{"compound": "reaction Ru(CH2CHCHCH2)(PhEt)* → Ru(CH2CHCHCH)(PhEt)* + H* on Ru(0001) precovered with 1.3 PhEt per nm²", "system": "1.59 nm² cell, PhEt: ethylbenzene", "method": "harmonic transition-state theory on r2SCAN+rVV10//rev-vdW-DF2", "remark": "the same calculation in rev-vdW-DF2 missed its lab check on clean surfaces' barriers; may be too fast, as any rise to the separated fragments isn't counted", "decadic logarithm of the forward rate coefficient in s⁻¹ at 200 °C": 12.3, "decadic logarithm of the forward rate coefficient in s⁻¹ at 300 °C": 12.3, "decadic logarithm of the forward rate coefficient in s⁻¹ at 400 °C": 12.3, "log10 of the reactive sticking coefficient at 300 °C, neglecting site blocking by the layer": 0.0}
{"compound": "H-transfer step from adsorbed HCO to the Mo(321) surface, HCO* → CO* + H*", "method": "harmonic transition-state theory on optB88-vdW//rev-vdW-DF2", "remark": "the same calculation in rev-vdW-DF2 missed its lab check on barriers", "decadic logarithm of the forward rate coefficient in s⁻¹ at 200 °C": 8.2, "decadic logarithm of the forward rate coefficient in s⁻¹ at 300 °C": 9.1, "decadic logarithm of the forward rate coefficient in s⁻¹ at 400 °C": 9.8, "base-10 logarithm of the per-site reverse rate constant in s⁻¹ at 300 °C and unit coverages": 4.1}